Calculated properties

DD-RSH-CAM gives a tin atom occupying a phosphorus lattice site (Sn_P) in cubic AlGa₃P₄ (No. 215) (ordered alloy) (remark: this method missed its lab check) a (+/0) thermodynamic transition level above the valence band edge of 0.51 eV, a (+/0) thermodynamic transition level below the conduction band edge of 1.87 eV, a (0/-) thermodynamic transition level above the valence band edge of 0.82 eV and a (0/-) thermodynamic transition level below the conduction band edge of 1.55 eV.

DFT-r2SCAN predicts that an extra Ti atom in organosilicate glass (SiCOH) with two methyl groups to three Si (mean over cells' lowest sites) (remark: not checked against measurements; the glass is a bond-switching model) has a (2+/+) thermodynamic transition level above the valence band edge of 2.59 eV and a (+/0) thermodynamic transition level above the valence band edge of 3.93 eV.

DD-RSH-CAM + a hydrogenic model with r²SCAN's band mass predicts that Be on Sb's site in BiSbTe3 (P2/m) (an ordered alloy) (remark: an unsure finite-size correction; spin-orbit coupling matters here, and is left out; this method missed its lab check) has a (0/-) thermodynamic transition level above the valence band edge of 0.00 eV and a (0/-) thermodynamic transition level below the conduction band edge of 0.47 eV.

G0W0 from r²SCAN + r²SCAN+rVV10 relaxation energies gives Rh on Ga's site in GaAlSb2 (P-4m2) (an ordered alloy) (remark: spin-orbit coupling matters here, and is left out; less sure for a partly filled d or f shell; a lower state may be missing; not converged with the cell's size; not checked against measurements) a (+/0) thermodynamic transition level above the valence band edge of 0.38 eV and a (0/-) thermodynamic transition level above the valence band edge of 0.76 eV.

r²SCAN with HSE06 band edges gives a bismuth atom occupying a lead lattice site (Bi_Pb) in orthorhombic O₃PbZr (No. 55) (Wyckoff position 4h, coordinated by 8 O at 2.73 Å on average) (remark: spin-orbit coupling matters here, and is left out; the carriers may be the host's own; a charge may not be stable; the host's gap is unsure; the carriers probably lie mostly on the host's atoms; this method missed its lab check) a (3+/+) thermodynamic transition level above the valence band edge of 0.30 eV and a (3+/+) thermodynamic transition level below the conduction band edge of 3.55 eV.

DD-RSH-CAM + a hydrogenic model with r²SCAN's band mass predicts that a selenium atom occupying a phosphorus lattice site (Se_P) in cubic Al₃GaP₄ (No. 215) (ordered alloy) (remark: this method missed its lab check) has a (+/0) thermodynamic transition level above the valence band edge of 2.31 eV and a (+/0) thermodynamic transition level below the conduction band edge of 0.15 eV.

DD-r²SCAN predicts that a vacancy of Sb next to interstitial H in zinc-blende GaSb (F-43m) (in its lowest form at each charge) (remark: not checked against measurements) has a (2+/0) thermodynamic transition level above the valence band edge of 0.14 eV, a shift per unit pressure of the (+2/0) defect level measured from the valence band edge, E_T − E_V of -105 meV/GPa and a rate of change with pressure of E_C − E_T for the (+2/0) level of 250 meV/GPa.

DFT-HSE06 gives the iron interstitial (Feᵢ) in sellaite (F₂Mg) (remark: a lower state may be missing; less sure for a partly filled d or f shell; the host's gap may be too narrow; this method missed its lab check) a (3+/2+) thermodynamic transition level above the valence band edge of 2.51 eV, a (3+/2+) thermodynamic transition level below the conduction band edge of 6.96 eV, a (2+/+) thermodynamic transition level above the valence band edge of 6.08 eV and a (2+/+) thermodynamic transition level below the conduction band edge of 3.39 eV.

HSE06 + a hydrogenic model with r²SCAN's band mass gives interstitial Au in In4AsP3 (P-43m) (an ordered alloy) (remark: a lower state may be missing; spin-orbit coupling matters here, and is left out; less sure for a partly filled d or f shell; this method missed its lab check) a (+/0) thermodynamic transition level above the valence band edge of 1.15 eV and a (+/0) thermodynamic transition level below the conduction band edge of 0.00 eV.

DFT-r2SCAN gives the scandium–vacancy complex (Sc_Si–V_C) in 4H-CSi (most favourable atomic arrangement for each defect charge) (remark: the spin is unsure; not checked against measurements) a (0/-) thermodynamic transition level above the valence band edge of 1.67 eV, a shift per unit pressure of the (0/-1) defect level measured from the valence band edge, E_T − E_V of -1 meV/GPa and a rate of change with pressure of E_C − E_T for the (0/-1) level of 3 meV/GPa.

r²SCAN+rVV10 with HSE06 band edges gives a rhenium atom occupying an indium lattice site (Re_In) in cubic AlAs₄In₃ (No. 215) (ordered alloy) (remark: spin-orbit coupling matters here, and is left out; less sure for a partly filled d or f shell; a charge may not be stable) a (2+/+) thermodynamic transition level above the valence band edge of 0.21 eV and a (2+/+) thermodynamic transition level below the conduction band edge of 0.82 eV.

DD-RSH-CAM predicts that an erbium atom occupying a zinc lattice site (Er_Zn) in cubic TeZn (No. 216) (remark: the carriers may be the host's own; spin-orbit coupling matters here, and is left out; this method missed its lab check; 4f levels left out) has a (+/-) thermodynamic transition level above the valence band edge of 2.34 eV and a (+/-) thermodynamic transition level below the conduction band edge of 0.47 eV.